Simulation summary

crystal & system & method & remark & electronic adsorption energy ΔE_ads, exothermic negative [eV] \\
\hline
XeF2 + bare siloxane-terminated α-quartz SiO2(0001) system & coverage 0.70 per nm², intact & RPBE-D3//r²SCAN+rVV10 & not checked against measurements & -0.28 \\